dissociation of adsorbed BH2OC(CH3)(CHC(CH3)(O)) into acac* and BH2* on Ru(10-11), acac: acetylacetonate | RPBE//rev-vdW-DF2 (remark: a lower, chelated state may have been missed) | activation barrier from the adsorbed reactant 0.91 eV
splitting of adsorbed Rh(chd) into adsorbed Rh plus adsorbed chd on rhodium (100), chd: 1,3-cyclohexadiene | RPBE//rev-vdW-DF2 (remark: the barrier may be far too high, as the path may not begin at the reactant's lowest pose; DFT didn't follow the whole path) | activation barrier from the adsorbed reactant 1.57 eV
CH3CH(CH3)OH* → CH3CH(CH3)O* + H* on Ir(111) with 1.9 hfac ligands per nm² preadsorbed, 1.61 nm² cell, hfac: hexafluoroacetylacetonate | r²SCAN+rVV10//rev-vdW-DF2 (remark: the same calculation in rev-vdW-DF2 missed its lab check on clean surfaces' barriers) | activation barrier from the adsorbed reactant 1.03 eV
reaction MoH2Cp2* → MoHCp2* + H* on Mo(110) precovered with 4.6 H per nm², lateral cell area: 1.75 nm² | rev-vdW-DF2 (remark: this method missed its lab check on clean surfaces' barriers; an adsorbate's ring lies on the surface, and has nearly left its metal) | activation barrier from the adsorbed reactant 0.11 eV